First-principles data

Within DFT-HSE06, VZn$_3$ in Cmcm is found to have a total magnetic moment per atom of 0.36 μ_B/atom.